Calculated properties

Task: estimate the DFT (PBEsol) result for Ti8NiZn3 (P4/mmm).
Answer: density of states within about 0.4 eV of the Fermi energy 0.901 states/eV per atom, G_VRH 50.92 GPa, Hill Young's modulus EH 135.1 GPa, C11 200.3 GPa, C12 70.82 GPa and C13 120.4 GPa

Q: What does N12 give for Ta2Mo8AlNi (P-1)?
A: The density of states within about 0.4 eV of the Fermi energy is 0.915 states/eV per atom.

Task: estimate the PBEsol+SOC result for TaNb2MoCo8 (P3m1).
Answer: density of states within about 0.4 eV of the Fermi energy 1.504 states/eV per atom, max. atomic spin moment ms 0.402 μ_B and largest magnitude of the atomic orbital moment μL 0.029 μ_B

Q: What does optPBE-vdW give for ordered Sc4Pt2CuZn0.5Cd0.5 (P2/m) (-2.4% biaxial strain in the (001) plane, other dimensions held)?
A: The density of states within about 0.4 eV of the Fermi energy is 0.662 states/eV per atom.

Q: What does DFT (PBEsol) give for ordered TiSi1.25Ge0.75 (Cm)?
A: The density of states within about 0.4 eV of the Fermi energy is 0.306 states/eV per atom.

Task: estimate the DFT (r2SCAN) result for Mn3Co2PtIr2 (Fmm2) (on the lattice of Mn3Co2PtNi2) (remark: doubtful: it relaxed to a cell whose proportions differ from the given one's by over 8%).
Answer: density of states within about 0.4 eV of the Fermi energy 0.851 states/eV per atom and max. atomic spin moment ms 3.584 μ_B

Q: What does hybrid DFT (HSE06) give for Zr3ScPt4Pd8 (I4/mmm)?
A: The density of states within about 0.4 eV of the Fermi energy is 0.114 states/eV per atom.

Q: What does DFT (PBEsol) give for TiNb11 (Immm)?
A: The density of states within about 0.4 eV of the Fermi energy is 1.431 states/eV per atom.

Task: estimate the DFT (PBEsol) result for Co10FeCu (Cm).
Answer: density of states within about 0.4 eV of the Fermi energy 1.042 states/eV per atom, spin polarization near the Fermi level -50.81 % and max. atomic spin moment ms 2.442 μ_B

Q: What does DFT (r2SCAN) give for Cu3MnO4 (Cmmm)?
A: The density of states within about 0.4 eV of the Fermi energy is 0.430 states/eV per atom, the spin polarization near the Fermi level is -68.03 %, the highest Γ-point phonon frequency of the simulation cell is 673.2 cm^-1 and the max. atomic spin moment ms is 2.946 μ_B.

Q: What does mBEEF give for Ir5Co7 (P3m1) (remark: not the ground state)?
A: The density of states within about 0.4 eV of the Fermi energy is 0.941 states/eV per atom, the spin polarization near the Fermi level is -19.54 % and the max. atomic spin moment ms is 2.043 μ_B.

Task: estimate the HISS+SOC result for Ti8MnWCo2 (C2/m).
Answer: density of states within about 0.4 eV of the Fermi energy 0.769 states/eV per atom

Task: estimate the MS2 result for Ba3FeSn2O9 (P-3m1) (at 10 GPa).
Answer: density of states within about 0.4 eV of the Fermi energy 0.095 states/eV per atom, spin polarization near the Fermi level 83.75 % and max. atomic spin moment ms 3.351 μ_B

Task: estimate the rev-vdW-DF2 result for TiVSn2S8 (P2/m).
Answer: density of states within about 0.4 eV of the Fermi energy 0.395 states/eV per atom, spin polarization near the Fermi level 31.80 % and max. atomic spin moment ms 0.669 μ_B

Q: What does DFT (r2SCAN) give for Zr2MnCu (Immm) (+3% biaxial strain in the (001) plane)?
A: The density of states within about 0.4 eV of the Fermi energy is 0.823 states/eV per atom, the E_strained − E_unstrained is 19.38 meV/atom and the mean biaxial stress (tension positive) is 6.277 GPa.

Q: What does DFT (r2SCAN) give for NiGe2P3 (Cm)?
A: The density of states within about 0.4 eV of the Fermi energy is 0.262 states/eV per atom.

Task: estimate the DFT (PBEsol) result for Ru3GaGe2 (P-6m2).
Answer: density of states within about 0.4 eV of the Fermi energy 1.201 states/eV per atom and ΔE relative to the P6/mmm ordered structure (60% unlike pairs) 82.20 meV/atom

Task: estimate the LDA (VWN) result for TiCoSi (Pnma) (+2% uniaxial strain along [100], other dimensions held).
Answer: density of states within about 0.4 eV of the Fermi energy 0.772 states/eV per atom

Task: estimate the DFT (r2SCAN) result for Ba3CaRu2O9 (P-3m1).
Answer: density of states within about 0.4 eV of the Fermi energy 0.604 states/eV per atom

Q: What does SCAN+rVV10 give for ordered Hf0.75Ti0.25Te2 (C2/m)?
A: The density of states within about 0.4 eV of the Fermi energy is 0.315 states/eV per atom.

Task: estimate the DFT (LDA) result for FeAg2Cu3Sn6 (P3m1).
Answer: density of states within about 0.4 eV of the Fermi energy 0.567 states/eV per atom, spin polarization near the Fermi level -28.31 % and max. atomic spin moment ms 1.837 μ_B

Q: What does GAM give for ordered Sn1.5Si1.5C4 (R3m) (at 6 GPa)?
A: The density of states within about 0.4 eV of the Fermi energy is 0.035 states/eV per atom.

Task: estimate the DFT (PBEsol) result for CoNi2Cu3Al6 (Pm) (+3% biaxial strain in the (001) plane).
Answer: density of states within about 0.4 eV of the Fermi energy 0.337 states/eV per atom, max. atomic spin moment ms 0.000 μ_B, E_strained − E_unstrained 14.48 meV/atom and mean biaxial stress (tension positive) 6.298 GPa

Q: What does hybrid DFT (HSE06) give for Cu3AsTe4 (Pmn2_1) (+1.5% biaxial strain in the (001) plane)?
A: The density of states within about 0.4 eV of the Fermi energy is 0.227 states/eV per atom.

Task: estimate the r²SCAN+SOC result for NbWCu2Al4 (C222) (C222 order).
Answer: density of states within about 0.4 eV of the Fermi energy 0.554 states/eV per atom

Q: What does r²SCAN+rVV10 give for ordered BaMg2Zn0.5Cd0.5Ni (P4mm) (remark: doubtful)?
A: The density of states within about 0.4 eV of the Fermi energy is 0.629 states/eV per atom.

Q: What does WC give for Pd5Sn (Pmmn) (on the lattice of Pd5Al)?
A: The density of states within about 0.4 eV of the Fermi energy is 0.711 states/eV per atom.

Q: What does TM give for Ga2Al6P6BiSb (Cm) (remark: doubtful: the average over energy may be far from the value at the Fermi level itself, and can even change the other way)?
A: The density of states within about 0.4 eV of the Fermi energy is 0.100 states/eV per atom.

Q: What does GAM give for ZrMoSi (Pnma) (-1% biaxial strain in the (100) plane)?
A: The density of states within about 0.4 eV of the Fermi energy is 0.467 states/eV per atom, the E_strained − E_unstrained is 4.834 meV/atom and the mean biaxial stress (tension positive) is -4.151 GPa.

Task: estimate the DFT (PBEsol) result for Ca2CoNi3 (C2/m).
Answer: density of states within about 0.4 eV of the Fermi energy 1.047 states/eV per atom and max. atomic spin moment ms 0.956 μ_B

Q: What does DFT (r2SCAN) give for Bi2Sn3Sb6 (R3m)?
A: The density of states within about 0.4 eV of the Fermi energy is 0.362 states/eV per atom.

Q: What does DFT (PBEsol) give for Al3Sb2As (Cmcm) (-1.2% uniaxial strain along [001])?
A: The density of states within about 0.4 eV of the Fermi energy is 0.340 states/eV per atom, the E_strained − E_unstrained is 0.706 meV/atom and the uniaxial tensile stress (negative in compression) is -0.946 GPa.